Calculations on the reaction HfCl4 → HfCl3* + Cl* (dissociative adsorption) on bare α-quartz SiO2(0001), closed by siloxane bridges (1.44 nm² cell) with HSE06-D3(BJ)//r2SCAN+rVV10 (remark: not checked against measurements; may be largely strain) yield a reaction energy (from the separated reactants to the product) of 2.89 eV.
Calculations on the etch step (*Si)(*SiH)2SiH + Cl2(g) → (*Si)(*SiH)2SiCl + HCl(g) (Cl2 replacing H) on Si(110) with a monolayer of H (one on each outermost Si atom) (1.25 nm² slab model) with r2SCAN+rVV10 yield a length of the new Si-Cl bond in the product of 2.09 Å.
Calculations on polar orthorhombic (Pca21) HfO2 with Ta on 3.12% of the cation sites and N on 1.56% of the anion sites (stress-free, one quasi-random Hf31TaO63N cell) with r²SCAN (remark: not checked against measurements) yield a theoretical band gap (counting any defect levels) of 4.11 eV.
With ωB97M-V//ωB97X-D3(BJ), we obtain for gaseous FeCpH(CO)2 (name: dicarbonyl(cyclopentadienyl)hydridoiron) a Fe 3d share of the extra electron's orbital in the relaxed anion of 56 %, a C 2p share of the extra electron's orbital in the relaxed anion of 24 %, a C 2s share of the extra electron's orbital in the relaxed anion of 12 %, a share of the extra electron's orbital in the relaxed anion that lies outside the free atoms' occupied shells of 5 % and a root-mean-square radius of the extra electron's orbital in the relaxed anion of 1.7 Å.
Calculations on an unsupported 14-cation-layer slab model of the (011̄2) surface of α-Ga₂O₃ (corundum, R3̄c) (pristine surface, indexed using lattice parameters 5.0, 5.0 and 13.4 Å) with r2SCAN+rVV10 (remark: not checked against measurements) yield a mean cation Bader charge in cation layer 1 (counted from the surface, mean of both faces) of 1.92 e, a mean cation Bader charge in cation layer 2 (counted from the surface, mean of both faces) of 1.96 e, a mean cation Bader charge in cation layer 3 (counted from the surface, mean of both faces) of 1.98 e, a mean cation Bader charge in cation layer 4 (counted from the surface, mean of both faces) of 1.98 e, a mean cation Bader charge in cation layer 5 (counted from the surface, mean of both faces) of 1.98 e and a mean cation Bader charge in cation layer 6 (counted from the surface, mean of both faces) of 1.98 e.
Calculations on gaseous Ni(CO)2(PF3) (name: dicarbonyl(trifluorophosphine)nickel) with ωB97M-V//ωB97X-D3(BJ) yield a Ni 3d share of the orbital emptied by vertical ionization of 84 %, a Ni 4s share of the orbital emptied by vertical ionization of 6 % and a root-mean-square radius of the orbital emptied by vertical ionization of 1.0 Å.
With r2SCAN+rVV10, we obtain for the etch step *NbO + *F → NbOF(g) (the Nb is an adatom, and takes F from the terrace) on Nb(110) with a terrace F coverage of 3.3 nm⁻² (A = 1.23 nm² per surface cell) a Bader charge of the reacting F atom at the transition state of -0.82 e.
With GGA-PBEsol, we obtain for orthorhombic lithium barium germanide LiBaGe₂ (space group Pnma) (r2SCAN-optimized geometry with lattice parameters b < a < c) a ballistic conductance per area (across the (111) plane) of 0.230 ×10¹⁵ S/m².
With ωB97M-V/SMD//B3LYP-D4 with no outer waters, we obtain for the displacement of 2 H₂O from aqueous [Fe(H₂O)₆]³⁺ by one C₅H₇O₂⁻ anion to form [Fe(C₅H₇O₂)(H₂O)₄]²⁺ (ligand, in any protonation state: acetylacetonate) (remark: this method missed its lab check; the method's mean absolute error on like measurements is 8.1 log units) a log10 of the binding constant at 25 °C of 26.8 and a standard Gibbs energy of reaction at 25 °C of -153.0 kJ/mol.
Calculations on diffusion of the Al vacancy along the coincidence interface of IrAl(110) with Ta-terminated WC-type TaN(0001) (surface cell ratio 9:16, misorientation 5.9°, ε1 = -0.4% and ε2 = -4.2% in TaN) with r²SCAN (remark: this method missed its lab check; an idealized interface) yield a migration barrier (along [001]) of 2.01 eV, a migration barrier (along [1-10]) of 2.01 eV, a migration barrier in the easiest direction minus the bulk's of -0.50 eV and a migration barrier in the easiest direction minus the bulk's, plus the segregation energy of 0.47 eV.
Calculations on the reaction O-H* + Hf(MeCp)2Me(OMe) → O-Hf(MeCp)2(OMe)* + CH4 (Hf(MeCp)2Me(OMe) = methoxo(methyl)bis(methylcyclopentadienyl)hafnium) at a full inhibitor layer of acetylacetone (enol) (bound by Hacac + OH* → C5H7O2* + H2O; 3.3 per nm²), less one molecule per cell, on a-HfO₂ with a surface OH coverage of 6.7 per nm² (slab cell with a surface area of 1.19 nm²) with r2SCAN+rVV10 (remark: not checked against measurements; one patch of a glass that a learned potential made) yield a reaction energy (from the separated reactants to the adsorbed products) of -0.99 eV.
With r2SCAN+rVV10, we obtain for a tetragonal KNbO₃(001) film (space group P4mm) between two short-circuited LaO-terminated LaNiO₃(001) electrodes (thickness 17 cation planes, terminated by NbO₂, LaNiO₃ in the cubic perovskite structure strained to match the ferroelectric, abrupt junctions, single-domain state) (remark: not checked against measurements; sensitive to the k-mesh; carriers spilled into the film in r2SCAN+rVV10, so barriers and fields reflect a pinned band edge, not the interface; rough, as the potential in the film isn't linear) an electric displacement field in the film's middle of 15.4 μC/cm².
With transition-state theory on rev-vdW-DF2//r2SCAN+rVV10, we obtain for trimethylaluminium adsorbed on a full inhibitor layer of bis(dimethylamino)dimethylsilane (bound by SiMe2(NMe2)2 + H* → SiC4H12N* + C2H7N; 1.8 per nm²), less one molecule per cell, on a-Al₂O₃ with a surface OH coverage of 7.2 per nm² (slab cell with a surface area of 1.11 nm²) (remark: not checked against measurements; one patch of a glass that a learned potential made; the slab has a lower form; with estimated vibrations) a Arrhenius activation energy of molecular desorption (250 °C) of 1.53 eV, a log10 of the rate constant of molecular desorption in s⁻¹ (150 °C) of 1.3, a log10 of the rate constant of molecular desorption in s⁻¹ (250 °C) of 4.8 and a log10 of the rate constant of molecular desorption in s⁻¹ (350 °C) of 7.1.
With LAK on r2SCAN geometries, we obtain for a Ga atom (neighbours O at 1.87, 1.88, 1.90, 1.96 and 2.12 Å; nearest metal Ga at 2.93 Å; 2.51 Å from the defect) at interstitial H (charge 0; as H on metal; nearest metals Ga at 2.1 Å, Ga at 2.5 Å, In at 2.5 Å, Ga at 2.6 Å and Ga at 3.1 Å) in a-In-Ga-O (cation ratio In:Ga = 1:2) (remark: a learned potential made the glass; the isotropic part lacks core polarization; this form is never the stable one in HSE06) an isotropic ⁶⁹Ga hyperfine coupling of -37.1 MHz, a principal ⁶⁹Ga hyperfine value (smallest in size) of -35.9 MHz, a principal ⁶⁹Ga hyperfine value (middle in size) of -37.1 MHz and a principal ⁶⁹Ga hyperfine value (largest in size) of -38.2 MHz.
With r2SCAN+rVV10, we obtain for a 4-atom Pt cluster on bare MgO(100) (lowest form found, unreacted with the surface) (remark: this method missed its lab check) a binding energy per atom against isolated adatoms (positive if bound) of 1.23 eV, an energy to detach one atom as an isolated adatom of 1.92 eV, an energy per atom relative to the bulk metal of 2.16 eV, a binding energy per atom against free atoms (positive if bound) of 3.94 eV and an energy to split into adsorbed clusters of 2 and 2 atoms of 3.22 eV.
Calculations on an O atom (bonded to 1 In, 1 Ga and 1 Zn; 2.22 Å from the defect) at interstitial H (charge -1; as a hydroxyl; nearest metals In at 2.5 Å, In at 2.5 Å, In at 2.6 Å, Zn at 2.9 Å and Ga at 3.1 Å) in glassy InGaZnO₄ with r²SCAN (remark: not checked against measurements; a learned potential made the glass; metals trap two of the electrons, and in HSE06 such forms are almost never as stable as charge +1; includes a lasting rearrangement of the glass; without the cell's charged background, about 0.2 eV higher per unit of positive charge; with the core hole its sign may differ) yield an initial-state O 1s binding-energy shift (relative to its element's mean in the defect-free film) of -0.06 eV and an initial-state O 1s binding-energy shift (relative to the same atom without the defect) of 0.39 eV.
Calculations on the reaction O-H* + Hf(NMe2)4 → O-Hf(NMe2)3* + HNMe2 (Hf(NMe2)4 = tetrakis(dimethylamido)hafnium) at a full inhibitor layer of (dimethylamino)trimethylsilane (bound by SiMe3(NMe2) + H* → SiC3H9* + C2H7N; 2.0 per nm²) on β-Si₃N₄(0001) surface with OH and NH densities of 6.0 and 6.0 nm⁻², respectively (slab cell with a surface area of 1.50 nm²) with HSE06-D3(BJ)//r2SCAN+rVV10 (remark: not checked against measurements; the slab has a lower form) yield a reaction energy (from the separated reactants to the adsorbed products) of 0.23 eV and a reaction energy (from the separated reactants to the separated products) of -0.10 eV.
With ωB97X-D3(BJ), we obtain for gaseous MoO2F (name: fluorodioxomolybdenum) a zero-point energy of 0.219 eV.
With r2SCAN+rVV10, we obtain for a free-standing (110) film of 10 cation layers cut from zinc blende (F-43m) AlN (hkl for a 4.4 × 4.4 × 4.4 Å cell, 2×2 in-plane cell, +5 H₂O per face per 54 Å²) (remark: not checked against measurements) an energy relative to the bulk wurtzite (P63mc) phase and free H2O at 0 K of -224.3 meV per cation and an energy of the crystal that it was cut from relative to the bulk wurtzite (P63mc) phase of 47.6 meV per cation.
Calculations on a Zn atom (bonded to 4 O; 3.49 Å from the defect) at an O vacancy holding one H (charge -1; as H on metal; the missing O was bonded to 1 In, 1 Ga and 1 Zn; nearest metals In at 2.0 Å, Zn at 2.1 Å, Ga at 2.6 Å, Ga at 3.2 Å and Zn at 3.5 Å) in amorphous oxide with a metal composition of In:Ga:Zn = 1:2:1 with HSE06 on r2SCAN geometries (remark: such values missed their lab check; a learned potential made the glass; metals trap two of the electrons, and in HSE06 such forms are almost never as stable as charge +1; includes a lasting rearrangement of the glass) yield a quadrupole coupling C_Q of ⁶⁷Zn of 18.2 MHz.
With RPBE//rev-vdW-DF2, we obtain for MoOCl₃(a) + BH₂(a) → MoOCl₂(a) + BH₂Cl(a) on a Mo(110) surface (remark: this method puts whole depositions too far uphill) a reaction energy (each species adsorbed separately) of 0.27 eV.
With r²SCAN, we obtain for Ti-doped Rh Σ5 (310)[001] symmetric tilt grain boundary (fcc) (on a Rh site at a distance of 2.9 Å from the grain boundary plane, 1 solute atom per 0.91 nm² of boundary) (remark: this method missed its lab check) a segregation energy from a substitutional site in bulk Rh (negative if bound) of 0.05 eV.
Calculations on an isolated pair of neutral Be and Xe atoms (lowest electronic state found, spin-unrestricted) with scalar-relativistic r2SCAN yield an expectation value of S² (2.6 Å apart) of 0.00, an expectation value of S² (2.8 Å apart) of 0.00, an expectation value of S² (3 Å apart) of 0.00, an expectation value of S² (3.25 Å apart) of 0.00, an expectation value of S² (3.5 Å apart) of 0.00 and an expectation value of S² (3.75 Å apart) of 0.00.
With r2SCAN+rVV10, we obtain for the reaction Ru(dmbd)(CO)3 → Ru(CO)3* + dmbd* (Ru(dmbd)(CO)3 = tricarbonyl(2,3-dimethylbutadiene)ruthenium) at a full inhibitor layer of butylphosphonic acid (bound by BuPO3H2 → PC4H10O3* + ½ H2; 5.4 per nm²), less one molecule per cell, on clean Cu(111) surface (slab cell with a surface area of 1.48 nm²) (remark: not checked against measurements; a surface atom is drawn up, over an unknown barrier; from a constrained structure, not a true saddle; the inhibitors move aside, over an unknown barrier; the reference layer relaxed to a lower form) a transition-state energy (relative to the separated reactants) of 3.49 eV and an activation barrier (from the adsorbed state) of 3.99 eV.
With ωB97M-V/C-PCM//B3LYP-D4, we obtain for the aqueous-phase oxidation of GeH(OH)₂-SiH₃ (a model cluster for SiGe) with H₂O₂ at the Ge-Si bond (extra explicit H2O: 3, etchant: 1 mol/L, reaction type: multistep oxidation) (remark: this method missed its lab check; the change with temperature is unreliable; ωB97M-V's barriers for Ge and SiGe are far above those from measured etch rates) a log10 of the Eyring rate per bond in s⁻¹ (80 °C, 1 mol/L of etchant) of -1.6.
Calculations on the oxidation of Si(SiH₃)₂(OH)-SiH₃ (a cluster analogue of silicon) at its Si-Si linkage by H₂O₂ plus HF in aqueous media (extra explicit H2O: 3, etchant: 1 M and preassociated, oxidation: single-step) with LC-ωPBE-D3(BJ)/SMD//B3LYP-D4 (remark: this method missed its lab check) yield a Gibbs energy of the reactant complex relative to the separated reactants (25 °C) of 19.5 kJ/mol, a Gibbs energy of the transition state relative to the separated reactants (2 Si-O bonds form, Si-Si breaks, O-O breaks and 3 H transfers, 25 °C) of 122.5 kJ/mol and a Gibbs energy of the product complex relative to the separated reactants (25 °C) of -496.8 kJ/mol.
With ωB97M-V without VV10//ωB97X-D3(BJ), we obtain for gaseous ZnEt(iPr) (name: ethyl(isopropyl)zinc) (remark: not checked against measurements) a mean static electronic polarizability of 13.6 Å³.
Calculations on the reaction C2H2(g) → C2H2* (addition to dangling bonds; one C atom bonds to the bare site) at a bare Si atom at a step's edge on otherwise H-covered 4H-SiC(000-1) with bilayer steps (a neighbouring Si bears H, 2.62 nm² cell) with rev-vdW-DF2//r2SCAN+rVV10 (remark: not checked against measurements) yield an adsorption energy before reaction (negative if bound) of -0.23 eV and a reaction energy (from the separated reactants to the product) of -1.08 eV.
With ωB97M-V without VV10//ωB97X-D3(BJ), we obtain for gaseous PH2(OEt) (name: ethoxyphosphine) (remark: not checked against measurements) a mean static electronic polarizability of 8.65 Å³.
With transition-state theory on optB88-vdW//r2SCAN+rVV10, we obtain for the reaction [CH3O]* + Ru(tmm)(CO)3 → [CH3O]Ru(tmm)(CO)2* + CO (Ru(tmm)(CO)3 = tricarbonyl(trimethylenemethane)ruthenium) at a full inhibitor layer of trimethoxy(propyl)silane (bound by Si(nPr)(OMe)3 → SiC5H13O2* + CH3O*; 1.7 per nm²), less one molecule per cell, on clean (100)-oriented TiN surface (A = 1.78 nm², P = 10 Pa) (remark: not checked against measurements; a spectator ligand has slipped on or left its metal; from a constrained structure, not a true saddle; with estimated vibrations) a Arrhenius activation energy of the reaction from the adsorbed state (250 °C) of 1.85 eV, a log10 of the rate constant of the reaction from the adsorbed state in s⁻¹ (250 °C) of -4.8, a log10 of the reverse rate constant in s⁻¹ (250 °C) of 10.0 and a log10 of the reaction probability per collision (250 °C) of -9.3.
With a collision-limit estimate on CCSD(T)//PBE0-D3(BJ) with Lindemann falloff, we obtain for the gas-phase reaction Al(EtCp)(CH3)2 → Al(cyclo[C(CH2)CHCHCHCH])(CH3)2 + CH3 (remark: not checked against measurements) a log10 of an upper bound on the rate constant in s⁻¹ (300 °C, in 100 Pa of N2) of -9.7.
With r2SCAN+rVV10, we obtain for a top Sc atom (originally bonded to 6 F) carrying 3 CH3 (the surface has 3 F fewer) on six-coordinated surface site of ScF₃(100) (A = 1.62 nm² per surface cell) a Bader charge of the Sc atom of 2.06 e, a total Bader charge of the ligands of -1.68 e, an outward displacement of the Sc atom of 0.19 Å, a length of the Sc atom's shortest bond to the surface of 2.02 Å and a number of the Sc atom's remaining bonds to the surface of 3.